r²SCAN+SOC gives InAl4Sb2P3 in Cm an energy of mixing from InAl4Sb5 and InAl4P5 in the Cm structure of 50.94 meV/atom.